Computed values

Task: estimate the r2SCAN + T-matrix and Boltzmann transport result for a substitutional selenium impurity at the carbon site (Se_C) in 3C-SiC (charge state +2, free-carrier scattering neglected, defect concentration 1 × 10²⁰ cm⁻³) (remark: this method missed its lab check on dopants that give free carriers; the defect's scattering is probably a little low).
Answer: mean phonon-defect scattering rate from the force-constant change alone (2 THz) 0.042 ns⁻¹, mean phonon-defect scattering rate from the force-constant change alone (3 THz) 0.25 ns⁻¹, mean phonon-defect scattering rate from the force-constant change alone (4 THz) 0.99 ns⁻¹, mean phonon-defect scattering rate from the force-constant change alone (6 THz) 8.7 ns⁻¹, mean phonon-defect scattering rate from the force-constant change alone (8 THz) 90 ns⁻¹ and mean phonon-defect scattering rate from the force-constant change alone (12 THz) 64 ns⁻¹

Task: estimate the PBEsol (partly with r2SCAN force constants) + T-matrix and Boltzmann transport result for a substitutional iridium impurity at the aluminum site (Ir_Al) in 2H-AlN (charge state +2, free-carrier scattering neglected, defect concentration 1 × 10²⁰ cm⁻³) (remark: the same calculation in r2SCAN missed its lab check on dopants that give free carriers; the defect's scattering is probably a little low; from a small supercell, whose images affect the defect strongly).
Answer: mean phonon-defect scattering rate from the force-constant change alone (2 THz) 0.83 ns⁻¹, mean phonon-defect scattering rate from the force-constant change alone (3 THz) 6.6 ns⁻¹, mean phonon-defect scattering rate from the force-constant change alone (4 THz) 55 ns⁻¹, mean phonon-defect scattering rate from the force-constant change alone (6 THz) 84 ns⁻¹, mean phonon-defect scattering rate from the force-constant change alone (8 THz) 95 ns⁻¹ and mean phonon-defect scattering rate from the force-constant change alone (12 THz) 110 ns⁻¹

Task: estimate the r2SCAN + T-matrix and Boltzmann transport result for interstitial Li in wurtzite GaN (space group P63mc) (charge +1, no free-carrier scattering, 1e20 defects/cm³) (remark: this method missed its lab check on dopants that give free carriers; the defect's scattering is probably a little low).
Answer: mean phonon-defect scattering rate from the force-constant change alone (1 THz) 0.020 ns⁻¹, mean phonon-defect scattering rate from the force-constant change alone (1.5 THz) 0.10 ns⁻¹, mean phonon-defect scattering rate from the force-constant change alone (2 THz) 0.35 ns⁻¹, mean phonon-defect scattering rate from the force-constant change alone (3 THz) 2.3 ns⁻¹, mean phonon-defect scattering rate from the force-constant change alone (4 THz) 15 ns⁻¹ and mean phonon-defect scattering rate from the force-constant change alone (6 THz) 54 ns⁻¹

Task: estimate the r2SCAN + T-matrix and Boltzmann transport result for a substitutional magnesium impurity at the zinc site (Mg_Zn) in rhombohedral ZnInGaO4 (space group R3m) (ordered approximant, 1×10²⁶ neutral defects/m³) (remark: this method missed its lab check; the real, disordered material conducts heat much less well).
Answer: mean phonon-defect scattering rate from the force-constant change alone (0.5 THz) 0.00053 ns⁻¹, mean phonon-defect scattering rate from the force-constant change alone (1 THz) 0.0077 ns⁻¹, mean phonon-defect scattering rate from the force-constant change alone (1.5 THz) 0.050 ns⁻¹, mean phonon-defect scattering rate from the force-constant change alone (2 THz) 0.16 ns⁻¹, mean phonon-defect scattering rate from the force-constant change alone (3 THz) 4.4 ns⁻¹ and mean phonon-defect scattering rate from the force-constant change alone (4 THz) 6.0 ns⁻¹

Task: estimate the r2SCAN + T-matrix and Boltzmann transport result for a substitutional fluorine impurity at the oxygen site (F_O) in monoclinic Ga2O3 (+1 charged defects at 1 × 10²⁶ m⁻³, on the 3-coordinated O site linking two Ga-centered octahedra, ignoring scattering by free electrons and holes) (remark: this method missed its lab check on dopants that give free carriers; the defect's scattering is probably a little low; the longest shear waves are probably too slow).
Answer: mean phonon-defect scattering rate from the force-constant change alone (1 THz) 0.074 ns⁻¹

Task: estimate the r2SCAN + T-matrix and Boltzmann transport result for a silicon interstitial (Si_i) in alpha-Al2O3 (charge state +4, free-carrier scattering neglected, defect concentration 1 × 10²⁰ cm⁻³) (remark: this method missed its lab check on dopants that give free carriers; the defect's scattering is probably a little low).
Answer: mean phonon-defect scattering rate from the force-constant change alone (2 THz) 2.7 ns⁻¹, mean phonon-defect scattering rate from the force-constant change alone (3 THz) 14 ns⁻¹, mean phonon-defect scattering rate from the force-constant change alone (4 THz) 43 ns⁻¹, mean phonon-defect scattering rate from the force-constant change alone (6 THz) 290 ns⁻¹, mean phonon-defect scattering rate from the force-constant change alone (8 THz) 260 ns⁻¹ and mean phonon-defect scattering rate from the force-constant change alone (12 THz) 280 ns⁻¹

Task: estimate the HSE06 (partly with r2SCAN force constants) + T-matrix and Boltzmann transport result for a substitutional fluorine impurity at the nitrogen site (F_N) in c-BN (charge state +2, free-carrier scattering neglected, defect concentration 1 × 10²⁰ cm⁻³) (remark: the same calculation in r2SCAN missed its lab check on dopants that give free carriers; the defect's scattering is probably a little low).
Answer: mean phonon-defect scattering rate from the force-constant change alone (3 THz) 0.85 ns⁻¹, mean phonon-defect scattering rate from the force-constant change alone (4 THz) 4.0 ns⁻¹, mean phonon-defect scattering rate from the force-constant change alone (6 THz) 300 ns⁻¹, mean phonon-defect scattering rate from the force-constant change alone (8 THz) 60 ns⁻¹, mean phonon-defect scattering rate from the force-constant change alone (12 THz) 22 ns⁻¹ and mean phonon-defect scattering rate from the force-constant change alone (16 THz) 83 ns⁻¹

Q: What does HSE06 (partly with r2SCAN force constants) + T-matrix and Boltzmann transport give for Rh on Mg's site in MgO (space group Fm-3m) (charge +1, no free-carrier scattering, 1e20 defects/cm³) (remark: the same calculation in r2SCAN missed its lab check on dopants that give free carriers; the defect's scattering is probably a little low)?
A: The mean phonon-defect scattering rate from the force-constant change alone (2 THz) is 0.069 ns⁻¹, the mean phonon-defect scattering rate from the force-constant change alone (3 THz) is 0.27 ns⁻¹, the mean phonon-defect scattering rate from the force-constant change alone (4 THz) is 0.77 ns⁻¹, the mean phonon-defect scattering rate from the force-constant change alone (6 THz) is 4.1 ns⁻¹, the mean phonon-defect scattering rate from the force-constant change alone (8 THz) is 19 ns⁻¹ and the mean phonon-defect scattering rate from the force-constant change alone (12 THz) is 93 ns⁻¹.

Task: estimate the r2SCAN + T-matrix and Boltzmann transport result for a substitutional silicon impurity at the aluminum site (Si_Al) in zinc-blende AlP (space group F-43m) (charge state +1, free-carrier scattering neglected, defect concentration 1 × 10²⁰ cm⁻³) (remark: this method missed its lab check on dopants that give free carriers; the defect's scattering is probably a little low).
Answer: mean phonon-defect scattering rate from the force-constant change alone (1 THz) 0.011 ns⁻¹, mean phonon-defect scattering rate from the force-constant change alone (1.5 THz) 0.059 ns⁻¹, mean phonon-defect scattering rate from the force-constant change alone (2 THz) 0.22 ns⁻¹, mean phonon-defect scattering rate from the force-constant change alone (3 THz) 2.5 ns⁻¹, mean phonon-defect scattering rate from the force-constant change alone (4 THz) 14 ns⁻¹ and mean phonon-defect scattering rate from the force-constant change alone (6 THz) 32 ns⁻¹

Task: estimate the HSE06 (partly with r2SCAN force constants) + T-matrix and Boltzmann transport result for Sn on In's site in bixbyite In2O3 (space group Ia-3) (S6-symmetric In site, charge +1, no free-carrier scattering, 1e20 defects/cm³) (remark: the same calculation in r2SCAN missed its lab check on dopants that give free carriers; the defect's scattering is probably a little low).
Answer: mean phonon-defect scattering rate from the force-constant change alone (0.5 THz) 0.0016 ns⁻¹, mean phonon-defect scattering rate from the force-constant change alone (1 THz) 0.025 ns⁻¹, mean phonon-defect scattering rate from the force-constant change alone (1.5 THz) 0.13 ns⁻¹, mean phonon-defect scattering rate from the force-constant change alone (2 THz) 0.46 ns⁻¹, mean phonon-defect scattering rate from the force-constant change alone (3 THz) 4.9 ns⁻¹ and mean phonon-defect scattering rate from the force-constant change alone (4 THz) 15 ns⁻¹

Task: estimate the r2SCAN + T-matrix and Boltzmann transport result for iridium at a substitutional site (Ir_Si) in diamond cubic Si (space group Fd-3m) (charge state +1, free-carrier scattering neglected, defect concentration 1 × 10²⁰ cm⁻³) (remark: this method missed its lab check on dopants that give free carriers).
Answer: mean phonon-defect scattering rate from the force-constant change alone (1 THz) 0.031 ns⁻¹, mean phonon-defect scattering rate from the force-constant change alone (1.5 THz) 0.15 ns⁻¹, mean phonon-defect scattering rate from the force-constant change alone (2 THz) 0.44 ns⁻¹, mean phonon-defect scattering rate from the force-constant change alone (3 THz) 2.7 ns⁻¹, mean phonon-defect scattering rate from the force-constant change alone (4 THz) 18 ns⁻¹ and mean phonon-defect scattering rate from the force-constant change alone (6 THz) 53 ns⁻¹

Q: What does PBEsol (partly with r2SCAN force constants) + T-matrix and Boltzmann transport give for a substitutional aluminum impurity at the gallium site (Al_Ga) in zinc-blende GaAs (1 × 10²⁰ neutral defects per cubic centimeter) (remark: the same calculation in r2SCAN missed its lab check)?
A: The mean phonon-defect scattering rate from the force-constant change alone (0.5 THz) is 0.00026 ns⁻¹, the mean phonon-defect scattering rate from the force-constant change alone (1 THz) is 0.0071 ns⁻¹, the mean phonon-defect scattering rate from the force-constant change alone (1.5 THz) is 0.081 ns⁻¹, the mean phonon-defect scattering rate from the force-constant change alone (2 THz) is 1.0 ns⁻¹, the mean phonon-defect scattering rate from the force-constant change alone (3 THz) is 0.97 ns⁻¹ and the mean phonon-defect scattering rate from the force-constant change alone (4 THz) is 0.072 ns⁻¹.

Q: What does r2SCAN + T-matrix and Boltzmann transport give for interstitial Cu in zinc-blende InAs (space group F-43m) (charge +1, no free-carrier scattering, 1e20 defects/cm³) (remark: this method missed its lab check on dopants that give free carriers; the defect's scattering is probably a little low; the host's gap nearly or wholly closes in this functional)?
A: The mean phonon-defect scattering rate from the force-constant change alone (0.5 THz) is 0.028 ns⁻¹, the mean phonon-defect scattering rate from the force-constant change alone (1 THz) is 1.7 ns⁻¹, the mean phonon-defect scattering rate from the force-constant change alone (1.5 THz) is 34 ns⁻¹ and the mean phonon-defect scattering rate from the force-constant change alone (2 THz) is 34 ns⁻¹.

Task: estimate the r2SCAN + T-matrix and Boltzmann transport result for a substitutional oxygen impurity at the arsenic site (O_As) in zinc-blende AlAs (space group F-43m) (1×10²⁰ cm⁻³ defects in the +1 charge state, O displaced from the lattice site on relaxation, without phonon–carrier scattering) (remark: this method missed its lab check on dopants that give free carriers; the defect's scattering is probably a little low).
Answer: mean phonon-defect scattering rate from the force-constant change alone (0.5 THz) 0.029 ns⁻¹, mean phonon-defect scattering rate from the force-constant change alone (1 THz) 0.61 ns⁻¹, mean phonon-defect scattering rate from the force-constant change alone (1.5 THz) 5.0 ns⁻¹, mean phonon-defect scattering rate from the force-constant change alone (2 THz) 34 ns⁻¹, mean phonon-defect scattering rate from the force-constant change alone (3 THz) 73 ns⁻¹ and mean phonon-defect scattering rate from the force-constant change alone (4 THz) 100 ns⁻¹

Q: What does HSE06 (partly with r2SCAN force constants) + T-matrix and Boltzmann transport give for a hydrogen interstitial (H_i) in wurtzite BeO (charge state -1, free-carrier scattering neglected, defect concentration 1 × 10²⁰ cm⁻³) (remark: the same calculation in r2SCAN missed its lab check on dopants that give free carriers; the defect's scattering is probably a little low)?
A: The mean phonon-defect scattering rate from the force-constant change alone (3 THz) is 0.59 ns⁻¹, the mean phonon-defect scattering rate from the force-constant change alone (4 THz) is 1.8 ns⁻¹, the mean phonon-defect scattering rate from the force-constant change alone (6 THz) is 9.3 ns⁻¹, the mean phonon-defect scattering rate from the force-constant change alone (8 THz) is 40 ns⁻¹, the mean phonon-defect scattering rate from the force-constant change alone (12 THz) is 110 ns⁻¹ and the mean phonon-defect scattering rate from the force-constant change alone (16 THz) is 110 ns⁻¹.

Q: What does r2SCAN + T-matrix and Boltzmann transport give for Ge on P's site in zinc-blende InP (space group F-43m) (charge -1, no free-carrier scattering, 1e20 defects/cm³) (remark: this method missed its lab check on dopants that give free carriers; the defect's scattering is probably a little low)?
A: The mean phonon-defect scattering rate from the force-constant change alone (0.5 THz) is 0.0062 ns⁻¹, the mean phonon-defect scattering rate from the force-constant change alone (1 THz) is 0.16 ns⁻¹, the mean phonon-defect scattering rate from the force-constant change alone (1.5 THz) is 3.5 ns⁻¹, the mean phonon-defect scattering rate from the force-constant change alone (2 THz) is 30 ns⁻¹ and the mean phonon-defect scattering rate from the force-constant change alone (3 THz) is 23 ns⁻¹.

Task: estimate the r2SCAN + T-matrix and Boltzmann transport result for a substitutional calcium impurity at the silicon site (Ca_Si) in zinc-blende GeSi (ordered configuration, 1×10²⁰ cm⁻³ neutral defects, Ca displaced from the lattice site on relaxation) (remark: this method missed its lab check; rough, as its electronic state depends on the k-points; the real, disordered material conducts heat much less well; rough, as an atom is too loosely held to be harmonic; sensitive to a small gap between the defect's levels).
Answer: mean phonon-defect scattering rate from the force-constant change alone (0.5 THz) 0.097 ns⁻¹, mean phonon-defect scattering rate from the force-constant change alone (1 THz) 3.3 ns⁻¹, mean phonon-defect scattering rate from the force-constant change alone (1.5 THz) 13 ns⁻¹, mean phonon-defect scattering rate from the force-constant change alone (2 THz) 140 ns⁻¹, mean phonon-defect scattering rate from the force-constant change alone (3 THz) 140 ns⁻¹ and mean phonon-defect scattering rate from the force-constant change alone (4 THz) 120 ns⁻¹

Q: What does HSE06 (partly with r2SCAN force constants) + T-matrix and Boltzmann transport give for interstitial As in C (space group Fd-3m) (charge +2, 1 unpaired electron, no free-carrier scattering, 1e20 defects/cm³) (remark: the same calculation in r2SCAN missed its lab check on dopants that give free carriers; leaves out scattering by the defect's spin or reorientation; from a small supercell, whose images affect the defect strongly)?
A: The mean phonon-defect scattering rate from the force-constant change alone (4 THz) is 1.0 ns⁻¹, the mean phonon-defect scattering rate from the force-constant change alone (6 THz) is 6.6 ns⁻¹, the mean phonon-defect scattering rate from the force-constant change alone (8 THz) is 37 ns⁻¹, the mean phonon-defect scattering rate from the force-constant change alone (12 THz) is 180 ns⁻¹, the mean phonon-defect scattering rate from the force-constant change alone (16 THz) is 200 ns⁻¹ and the mean phonon-defect scattering rate from the force-constant change alone (24 THz) is 150 ns⁻¹.

Q: What does HSE06 (partly with r2SCAN force constants) + T-matrix and Boltzmann transport give for a substitutional titanium impurity at the hafnium site (Ti_Hf) in baddeleyite-type HfO2 (1 × 10²⁰ neutral defects per cubic centimeter) (remark: the same calculation in r2SCAN missed its lab check; the host's anharmonic force constants fit less well than usual)?
A: The mean phonon-defect scattering rate from the force-constant change alone (1.5 THz) is 1.3 ns⁻¹, the mean phonon-defect scattering rate from the force-constant change alone (2 THz) is 8.7 ns⁻¹, the mean phonon-defect scattering rate from the force-constant change alone (3 THz) is 46 ns⁻¹, the mean phonon-defect scattering rate from the force-constant change alone (4 THz) is 34 ns⁻¹, the mean phonon-defect scattering rate from the force-constant change alone (6 THz) is 36 ns⁻¹ and the mean phonon-defect scattering rate from the force-constant change alone (8 THz) is 53 ns⁻¹.

Task: estimate the r2SCAN + T-matrix and Boltzmann transport result for a substitutional cobalt impurity at the boron site (Co_B) in c-BAs (1 × 10^20 defects per cm^3, each with charge -1 and 3 unpaired electrons, no phonon scattering by free carriers) (remark: this method missed its lab check on dopants that give free carriers; leaves out scattering by the defect's spin or reorientation).
Answer: mean phonon-defect scattering rate from the force-constant change alone (1.5 THz) 0.20 ns⁻¹, mean phonon-defect scattering rate from the force-constant change alone (2 THz) 0.66 ns⁻¹, mean phonon-defect scattering rate from the force-constant change alone (3 THz) 4.5 ns⁻¹, mean phonon-defect scattering rate from the force-constant change alone (4 THz) 43 ns⁻¹, mean phonon-defect scattering rate from the force-constant change alone (6 THz) 57 ns⁻¹ and mean phonon-defect scattering rate from the force-constant change alone (8 THz) 30 ns⁻¹

Task: estimate the PBEsol (partly with r2SCAN force constants) + T-matrix and Boltzmann transport result for a nickel interstitial (Ni_i) in B3 AlSb (1 × 10²⁰ neutral defects per cubic centimeter) (remark: the same calculation in r2SCAN missed its lab check).
Answer: mean phonon-defect scattering rate from the force-constant change alone (0.5 THz) 0.024 ns⁻¹, mean phonon-defect scattering rate from the force-constant change alone (1 THz) 0.82 ns⁻¹, mean phonon-defect scattering rate from the force-constant change alone (1.5 THz) 35 ns⁻¹, mean phonon-defect scattering rate from the force-constant change alone (2 THz) 55 ns⁻¹ and mean phonon-defect scattering rate from the force-constant change alone (3 THz) 21 ns⁻¹

Q: What does PBEsol (partly with r2SCAN force constants) + T-matrix and Boltzmann transport give for a substitutional hafnium impurity at the germanium site (Hf_Ge) in rutile GeO2 (1 × 10²⁰ neutral defects per cubic centimeter) (remark: the same calculation in r2SCAN missed its lab check)?
A: The mean phonon-defect scattering rate from the force-constant change alone (1.5 THz) is 0.34 ns⁻¹, the mean phonon-defect scattering rate from the force-constant change alone (2 THz) is 4.3 ns⁻¹, the mean phonon-defect scattering rate from the force-constant change alone (3 THz) is 12 ns⁻¹, the mean phonon-defect scattering rate from the force-constant change alone (4 THz) is 31 ns⁻¹, the mean phonon-defect scattering rate from the force-constant change alone (6 THz) is 44 ns⁻¹ and the mean phonon-defect scattering rate from the force-constant change alone (8 THz) is 54 ns⁻¹.

Task: estimate the PBEsol (partly with r2SCAN force constants) + T-matrix and Boltzmann transport result for nitrogen at a substitutional site (N_Ge) in diamond-cubic Ge (space group Fd-3m) (charge state -1, free-carrier scattering neglected, defect concentration 1 × 10²⁰ cm⁻³) (remark: the same calculation in r2SCAN missed its lab check on dopants that give free carriers; from a small supercell, whose images affect the defect strongly; the host's gap nearly or wholly closes in this functional; the force constants are rough).
Answer: mean phonon-defect scattering rate from the force-constant change alone (0.5 THz) 0.043 ns⁻¹, mean phonon-defect scattering rate from the force-constant change alone (1 THz) 0.73 ns⁻¹, mean phonon-defect scattering rate from the force-constant change alone (1.5 THz) 5.1 ns⁻¹, mean phonon-defect scattering rate from the force-constant change alone (2 THz) 23 ns⁻¹, mean phonon-defect scattering rate from the force-constant change alone (3 THz) 21 ns⁻¹ and mean phonon-defect scattering rate from the force-constant change alone (4 THz) 40 ns⁻¹